Computed values

When a neutral Sr vacancy in SrAg2 (Imma) (24-atom cell) is calculated with r2SCAN meta-GGA, the average outward displacement of the defect's nearest neighbors is -0.029 Å and the maximum displacement of a host atom from its unrelaxed position is 0.130 Å.